| compound | symmetry | theory | remark | result |
|---|---|---|---|---|
| Sr2ZnAsP | Cmc21, orthorhombic | r2SCAN+rVV10 and r2SCAN | signs depend on the cell's orientation | piezoelectric strain coefficient (d15) -1.5 pC/N; piezoelectric strain coefficient (d24) -22.2 pC/N; piezoelectric strain coefficient (d31) 0.7 pC/N; piezoelectric strain coefficient (d32) -22.5 pC/N; piezoelectric strain coefficient (d33) 22.4 pC/N |
| Cr2VS4 | Cm | r2SCAN and HSE06 | signs depend on the cell's orientation | piezoelectric strain coefficient (d31) 1.0 pC/N; piezoelectric strain coefficient (d32) 2.4 pC/N; piezoelectric strain coefficient (d33) -5.2 pC/N; piezoelectric strain coefficient (d35) -0.1 pC/N |
| MgCd4Te5 | I-4m2, tetragonal | r2SCAN+rVV10 and r2SCAN | signs depend on the cell's orientation | piezoelectric strain coefficient (d15) -5.2 pC/N; piezoelectric strain coefficient (d31) -2.9 pC/N |
| BaSnS2 | Pm | r2SCAN+rVV10 and r2SCAN | signs depend on the cell's orientation | piezoelectric strain coefficient (d31) -7.5 pC/N; piezoelectric strain coefficient (d32) 4.7 pC/N; piezoelectric strain coefficient (d33) -1.7 pC/N; piezoelectric strain coefficient (d35) -19.7 pC/N |
| Zn3Al2Se6 | R3, rhombohedral | r²SCAN | signs depend on the cell's orientation | piezoelectric strain coefficient (d11) 0.9 pC/N; piezoelectric strain coefficient (d14) 1.0 pC/N; piezoelectric strain coefficient (d15) -2.8 pC/N; piezoelectric strain coefficient (d22) 0.0 pC/N; piezoelectric strain coefficient (d31) -1.0 pC/N; piezoelectric strain coefficient (d33) 0.6 pC/N |
| LaCuZnP2 | P3m1, trigonal | r²SCAN | signs depend on the cell's orientation | piezoelectric strain coefficient (d15) 24.0 pC/N; piezoelectric strain coefficient (d22) 1.3 pC/N; piezoelectric strain coefficient (d31) -1.1 pC/N; piezoelectric strain coefficient (d33) 1.8 pC/N |
| WMoSeS3 | P-6m2 | r2SCAN+rVV10 and r2SCAN | signs depend on the cell's orientation | piezoelectric strain coefficient (d22) 0.5 pC/N |
| vanadium dioxyfluoride | Cc, monoclinic | r²SCAN | signs depend on the cell's orientation | piezoelectric strain coefficient (d31) -16.5 pC/N; piezoelectric strain coefficient (d32) 15.8 pC/N; piezoelectric strain coefficient (d33) 23.8 pC/N; piezoelectric strain coefficient (d35) -24.4 pC/N |
| γ-P3N5 | Imm2 | r²SCAN | signs depend on the cell's orientation | piezoelectric strain coefficient (d15) 0.8 pC/N; piezoelectric strain coefficient (d24) 8.2 pC/N; piezoelectric strain coefficient (d31) 0.6 pC/N; piezoelectric strain coefficient (d32) 1.4 pC/N; piezoelectric strain coefficient (d33) 1.7 pC/N |
| LaAlTe2 | Pm, monoclinic | r2SCAN+rVV10 and r2SCAN | signs depend on the cell's orientation | piezoelectric strain coefficient (d11) 12.2 pC/N; piezoelectric strain coefficient (d12) -7.9 pC/N; piezoelectric strain coefficient (d13) -1.2 pC/N; piezoelectric strain coefficient (d15) 0.5 pC/N; piezoelectric strain coefficient (d24) -13.5 pC/N; piezoelectric strain coefficient (d26) -3.1 pC/N |
| Eu7Cl2F12 | P-6, hexagonal | r2SCAN and HSE06 | signs depend on the cell's orientation | piezoelectric strain coefficient (d11) 3.5 pC/N; piezoelectric strain coefficient (d22) 2.2 pC/N |
| SrCrSeO6 | C2 | r2SCAN and HSE06 | signs depend on the cell's orientation | piezoelectric strain coefficient (d34) 3.7 pC/N; piezoelectric strain coefficient (d36) 2.9 pC/N |
| MnSnTeO6 | P321, trigonal | r2SCAN+U and HSE06 | signs depend on the cell's orientation | piezoelectric strain coefficient (d11) 0.5 pC/N; piezoelectric strain coefficient (d14) -1.5 pC/N |
| Cu2ZnSnS4 | I-42m | r²SCAN | signs depend on the cell's orientation | piezoelectric strain coefficient (d14) 4.8 pC/N; piezoelectric strain coefficient (d36) 2.1 pC/N |
| Mg2MnVO6 | P1, triclinic | r2SCAN+U and HSE06 | signs depend on the cell's orientation | piezoelectric strain coefficient (d11) -0.9 pC/N; piezoelectric strain coefficient (d12) -0.8 pC/N; piezoelectric strain coefficient (d13) -2.5 pC/N; piezoelectric strain coefficient (d14) 11.1 pC/N; piezoelectric strain coefficient (d15) -19.4 pC/N; piezoelectric strain coefficient (d16) -8.0 pC/N |
| CdInSbTe | R3m, rhombohedral | r2SCAN+rVV10 and r2SCAN | signs depend on the cell's orientation | piezoelectric strain coefficient (d15) 1.6 pC/N; piezoelectric strain coefficient (d22) 0.1 pC/N; piezoelectric strain coefficient (d31) -0.1 pC/N; piezoelectric strain coefficient (d33) 0.0 pC/N |